Computed values

We ran ωB97M-V/SMD//B3LYP-D4 on aq. H2O2 oxidation of InCl2(H2O)-NH2 (In-N bond, InN cluster model) (microsolvated by 3 additional H2O, c(etchant) = 1 mol/L, oxidation in multiple steps) (remark: this method missed its lab check; includes the metal's uptake of water; the metal may hold too few waters) and found that its E_elec(RC) rel. to isolated reactants is -79.4 kJ mol⁻¹ and its electronic energy of TS1 (In–O bond formation and H transfer) relative to the separated reactants is -25.5 kJ mol⁻¹.
When the aqueous oxidation of the Ge-H bond of Ge(GeH3)(OH)2-H (a cluster model of germanium) by H2O2 (3 further explicit waters, etchant at 1 mol/L, multistep oxidation) is calculated with ωB97M-V/SMD//B3LYP-D4 (remark: this method missed its lab check), the E_elec(RC) rel. to isolated reactants is -44.4 kJ mol⁻¹, the TS1 electronic energy relative to infinitely separated reactants (Ge-O bond forming, 2 H transfers) is 30.3 kJ mol⁻¹, the electronic energy change on forming the intermediate adduct from the isolated reactants is 20.9 kJ mol⁻¹, the ΔE_el of the second saddle point vs. separated reactants, H-O forms, Ge-H breaks and O-O breaks is 91.1 kJ mol⁻¹ and the product complex (PC) electronic energy relative to infinitely separated reactants is -429.4 kJ mol⁻¹.
We ran ωB97M-V/SMD//B3LYP-D4 on the aqueous Sn(OH)F2-OSn(OH)3 + HF2⁻ reaction (Sn–O cleavage, SnO2 cluster model) (microsolvated by 3 extra waters, 1 mol/L etchant, metal binds the entering ligand first) (remark: this method missed its lab check; includes the metal's uptake of water; the metal may hold too few waters; forms with a further bridge, which can be much lower, were left out) and found that its E_elec(RC) rel. to isolated reactants is -214.2 kJ mol⁻¹, its electronic energy of TS1 (Sn–F bond formation and H transfer) relative to the separated reactants is -174.9 kJ mol⁻¹, its electronic energy of intermediate I1 (bond retained, non-aqua ligand newly attached to the metal) measured from the separated-reactant limit is -253.1 kJ mol⁻¹, its electronic energy of the second transition state relative to the separated reactants (Sn-F forms, Sn-O breaks and H transfer) is -200.0 kJ/mol, its E_el(INT2) − E_el(separated reactants) with the bond intact and a new non-H2O ligand on the metal is -285.2 kJ mol⁻¹ and its electronic energy of the third transition state relative to the separated reactants (Sn-O forms and Sn-O breaks) is -207.8 kJ/mol.
We ran ωB97M-V/SMD//B3LYP-D4 on NH3-assisted hydrolysis of the Ge–Ge bond in the germanium cluster model GeH(OH)2-GeH3 in aqueous solution (3 added explicit waters, c(etchant) = 1 mol/L, along the associative path) (remark: this method missed its lab check) and found that its E_elec(RC) rel. to isolated reactants is -44.8 kJ mol⁻¹, its electronic energy of TS1 (Ge–O bond formation and H transfer) relative to the separated reactants is -3.8 kJ mol⁻¹, its first-intermediate (adduct) electronic energy relative to the free reactants is -17.2 kJ mol⁻¹, its electronic energy at the second saddle point (breaking Ge···Ge bond) with the separated reactants taken as zero is 34.4 kJ mol⁻¹, its ΔE_el(separated reactants → IM2, bond broken and new group on the central atom) is 21.9 kJ mol⁻¹ and its relative electronic energy of TS3 (H transfer, separated reactants set to zero) is 56.0 kJ mol⁻¹.
We ran ωB97M-V/SMD//B3LYP-D4 on the aqueous cleavage of the Si-Sb bond of SiH2(OH)-SbH2 (a cluster model of antimony-doped silicon) by acid hydrolysis with H3O⁺ (3 added explicit waters, c(etchant) = 1 mol/L, along the associative path) (remark: this method missed its lab check; probably too high, as the hydronium must stay beside the bond) and found that its E_elec(RC) rel. to isolated reactants is -33.2 kJ mol⁻¹, its electronic energy of the first transition state relative to the separated reactants (2 H transfers) is 57.1 kJ/mol, its electronic energy of the first intermediate relative to the separated reactants (with the bond whole) is 26.5 kJ/mol, its electronic energy of the second intermediate (adduct) relative to the isolated reactants is 29.8 kJ mol⁻¹, its relative electronic energy of TS3 (Si–Sb scission with H transfer, separated reactants = 0) is 35.3 kJ mol⁻¹ and its product complex (PC) electronic energy relative to infinitely separated reactants is -91.2 kJ mol⁻¹.
When In–P bond scission in In(OH)2(H2O)-PH2, a molecular model of InP, via acidic hydrolysis with H3O⁺ in water (hydrolysis reaction, 6 additional explicit waters, etchant concentration 1 mol/L) is calculated with ωB97M-V/SMD//B3LYP-D4 (remark: this method missed its lab check; includes the metal's uptake of water; the metal may hold too few waters), the E_elec(RC) rel. to isolated reactants is -128.2 kJ mol⁻¹, the first transition-state electronic energy relative to separated reactants (H-transfer step) is -28.0 kJ mol⁻¹, the electronic energy of the intermediate relative to the separated reactants (with the bond whole and no new group other than water on the metal) is -96.8 kJ/mol and the product complex (PC) electronic energy relative to infinitely separated reactants is -97.4 kJ mol⁻¹.
When HF2⁻ attack on SiH(OH)2-H in water leading to Si–H cleavage (3 added explicit waters, c(etchant) = 1 mol/L, along the associative path) is calculated with ωB97M-V/SMD//B3LYP-D4 (remark: this method missed its lab check), the E_elec(RC) rel. to isolated reactants is -50.5 kJ mol⁻¹, the electronic energy of the first transition state (Si-F bond formation) relative to the separated reactants is -21.3 kJ mol⁻¹, the electronic energy change on forming the intermediate adduct from the isolated reactants is -40.0 kJ mol⁻¹, the electronic energy of TS2 (Si–H bond cleavage and H transfer) relative to separated reactants is -1.0 kJ mol⁻¹ and the product complex (PC) electronic energy relative to infinitely separated reactants is -126.3 kJ mol⁻¹.
When aqueous-phase scission of the zinc–selenium bond in Zn(OH)(H2O)2-SeH (a molecular model for ZnSe) by HCl (extra explicit H2O: 3, etchant: 1 mol/L, preassociated, pathway: metal binds incoming ligand first) is calculated with ωB97M-V/SMD//B3LYP-D4 (remark: this method missed its lab check; includes the metal's uptake of water; the metal may hold too few waters), the E_elec(RC) rel. to isolated reactants is -131.2 kJ mol⁻¹, the electronic energy of the first transition state (Zn-Cl bond formation) relative to the separated reactants is -124.7 kJ mol⁻¹, the electronic energy change from separated reactants to the intermediate in which the metal has gained a ligand other than water and the bond is still intact is -153.7 kJ mol⁻¹, the E_el(TS2, Zn–Se cleavage) − E_el(separated reactants) is -97.2 kJ mol⁻¹ and the product complex (PC) electronic energy relative to infinitely separated reactants is -107.4 kJ mol⁻¹.
We ran ωB97M-V/SMD//B3LYP-D4 on the splitting of the silicon model compound Si(SiH3)F2-SiH3 at the Si-Si bond by the HF2⁻ anion in water (+1 explicit H2O, [etchant] = 1 M, associative route) (remark: this method missed its lab check; with so few waters the separated reactants lie too high, so the etchant seems too reactive) and found that its E_elec(RC) rel. to isolated reactants is -29.4 kJ mol⁻¹, its first-intermediate (adduct) electronic energy relative to the free reactants is -63.6 kJ mol⁻¹, its electronic energy at the second saddle point (breaking Si···Si bond) with the separated reactants taken as zero is -3.7 kJ mol⁻¹, its ΔE_el(separated reactants → IM2, bond broken and new group on the central atom) is -9.5 kJ mol⁻¹, its electronic energy of the third transition state relative to the separated reactants (Si-F forms and 2 H transfers) is -4.2 kJ/mol and its product complex (PC) electronic energy relative to infinitely separated reactants is -203.4 kJ mol⁻¹.
We ran ωB97M-V/SMD//B3LYP-D4 on water-induced Si–Ge bond scission in aqueous Si(OH)3-Ge(SiH3)3 (a molecular model of SiGe) (extra explicit H2O: 3, medium: pure water, mechanism: associative) (remark: this method missed its lab check) and found that its E_elec(RC) rel. to isolated reactants is -52.5 kJ mol⁻¹, its electronic energy of the first transition state (Si-O bond formation) relative to the separated reactants is -5.2 kJ mol⁻¹, its first-intermediate (adduct) electronic energy relative to the free reactants is -8.2 kJ mol⁻¹, its electronic energy ΔE_el of the second TS (H transfer with rupture of the Si–Ge bond) referenced to the infinitely separated reactants is 7.0 kJ mol⁻¹, its ΔE_el(separated reactants → IM2, bond broken and new group on the central atom) is -29.2 kJ mol⁻¹ and its relative electronic energy of TS3 (H transfer, separated reactants set to zero) is -12.7 kJ mol⁻¹.
When the aqueous cleavage of the Mo-O bond of MoO2(OH)-OMoO2OH (a cluster model of MoO3) by HF2⁻ (3 further explicit waters, etchant at 1 mol/L, a path on which the metal first binds the new group) is calculated with ωB97M-V/SMD//B3LYP-D4 (remark: this method missed its lab check; includes the metal's uptake of water; the metal may hold too few waters; forms with a further bridge, which can be much lower, were left out), the E_elec(RC) rel. to isolated reactants is -97.6 kJ mol⁻¹, the electronic energy of intermediate I1 (bond retained, non-aqua ligand newly attached to the metal) measured from the separated-reactant limit is -120.4 kJ mol⁻¹ and the ΔE(TS3, Mo–O cleavage) relative to isolated reactants is -102.6 kJ mol⁻¹.
We ran ωB97M-V/SMD//B3LYP-D4 on the aqueous cleavage of the Si-F bond of Si(SiH3)3-F (a cluster model of silicon after a halogen's etch) by water (no further explicit waters, etchant at 1 mol/L, direct path with no adduct) (remark: this method missed its lab check) and found that its E_elec(RC) rel. to isolated reactants is -19.6 kJ mol⁻¹, its electronic energy of the transition state in which Si-O forms, Si-F breaks and one H is transferred, measured from the separated reactants is 91.7 kJ mol⁻¹ and its product complex (PC) electronic energy relative to infinitely separated reactants is 10.1 kJ mol⁻¹.
We ran ωB97M-V/SMD//B3LYP-D4 on cleavage of Si-O in Si(C6H5)(OH)2-OSiH3(aq) under acid hydrolysis by H3O⁺, cluster model of a low-k dielectric film or silane monolayer (3 added explicit waters, c(etchant) = 1 mol/L, along the associative path) (remark: this method missed its lab check; probably too high, as the hydronium must stay beside the bond) and found that its E_elec(RC) rel. to isolated reactants is -45.3 kJ mol⁻¹, its electronic energy of TS1 (Si–O bond formation and H transfer) relative to the separated reactants is 13.8 kJ mol⁻¹, its electronic energy change on forming the intermediate adduct from the isolated reactants is 10.8 kJ mol⁻¹, its electronic energy ΔE_el of the second TS (H transfer with rupture of the Si–O bond) referenced to the infinitely separated reactants is 17.2 kJ mol⁻¹ and its product complex (PC) electronic energy relative to infinitely separated reactants is -25.3 kJ mol⁻¹.
We ran ωB97M-V/SMD//B3LYP-D4 on the aqueous cleavage of the Si-N bond of SiF3-NHBH2 (a cluster model of SiBN) by HF with H3O⁺ (3 further explicit waters, etchant at 1 mol/L, its parts already together, associative path) (remark: this method missed its lab check) and found that its E_elec(RC) rel. to isolated reactants is -24.5 kJ mol⁻¹, its electronic energy of TS1 (Si–F bond formation and H transfer) relative to the separated reactants is -25.9 kJ mol⁻¹, its first-intermediate (adduct) electronic energy relative to the free reactants is -50.4 kJ mol⁻¹, its ΔE(TS2, H transfer) relative to separated reactants is -11.5 kJ mol⁻¹, its electronic energy of the second intermediate (adduct) relative to the isolated reactants is -54.3 kJ mol⁻¹ and its ΔE(TS3, Si–N cleavage) relative to isolated reactants is -50.2 kJ mol⁻¹.
We ran ωB97M-V/SMD//B3LYP-D4 on Zr–O bond scission in Zr(OH)3-OZr(OH)3, a molecular model of ZrO2, via acidic hydrolysis with H3O⁺ in water (1 additional explicit water molecule(s), etchant 1 mol/L, hydrolysis pathway) (remark: this method missed its lab check; a structure keeps a stray imaginary mode; includes the metal's uptake of water; the metal may hold too few waters; with so few waters the separated reactants lie too high, so the etchant seems too reactive; forms with a further bridge, which can be much lower, were left out) and found that its E_elec(RC) rel. to isolated reactants is -147.8 kJ mol⁻¹.
When the Ge-Ge bond-breaking attack of HF2⁻(aq) on the Ge(GeH3)(OH)2-GeH3 cluster model of germanium (1 M etchant, no further explicit water, associative path) is calculated with ωB97M-V/SMD//B3LYP-D4 (remark: this method missed its lab check; with so few waters the separated reactants lie too high, so the etchant seems too reactive), the E_elec(RC) rel. to isolated reactants is -39.9 kJ mol⁻¹, the electronic energy of the first transition state (Ge-F bond formation) relative to the separated reactants is 7.7 kJ mol⁻¹, the first-intermediate (adduct) electronic energy relative to the free reactants is -16.6 kJ mol⁻¹, the ΔE_el(separated reactants → IM2, bond broken and new group on the central atom) is 55.2 kJ mol⁻¹, the electronic energy of TS3 (2 H transfers) relative to the separated reactants is 78.4 kJ mol⁻¹ and the product complex (PC) electronic energy relative to infinitely separated reactants is -65.0 kJ mol⁻¹.
We ran ωB97M-V/SMD//B3LYP-D4 on hydrolytic Si–N scission by the acid H3O⁺(aq) in a Si(NH2)3-NH2 cluster representing silicon nitride (+1 explicit H2O, [etchant] = 1 M, associative route) (remark: this method missed its lab check; with so few waters the separated reactants lie too high, so the etchant seems too reactive) and found that its E_elec(RC) rel. to isolated reactants is -110.8 kJ mol⁻¹, its electronic energy of the first transition state (Si-O bond formation) relative to the separated reactants is -91.5 kJ mol⁻¹, its first-intermediate (adduct) electronic energy relative to the free reactants is -100.6 kJ mol⁻¹, its electronic energy of TS2 (2 H transfers) relative to the separated reactants is -76.2 kJ mol⁻¹, its electronic energy of the second intermediate (adduct) relative to the isolated reactants is -185.2 kJ mol⁻¹ and its ΔE(TS3, Si–N cleavage) relative to isolated reactants is -133.6 kJ mol⁻¹.